First-principles data

free-standing HfO2 slab (parent phase: polar orthorhombic Pca21, orientation: (001), cation layers: 6), polar c axis, 3 H2O adsorbed on each surface per 26 Å² cell, surfaces labeled by the as-cut polarization / HSE06 on r²SCAN+rVV10 geometries (remark: not checked against measurements; the film left that phase as it relaxed, and what it became depends on the search) / surface excess energy per unit area relative to the parent crystal and gaseous H2O at 0 K, averaged over both sides: -0.267 J m⁻² / relative energy (references: bulk monoclinic P21/c and free H2O, 0 K): -0.3 meV per cation